Calculated properties

HSE gives TaGa2Al [I-4m2] a lowest zone-center optical phonon frequency (negative if imaginary) of 103.3 cm^-1.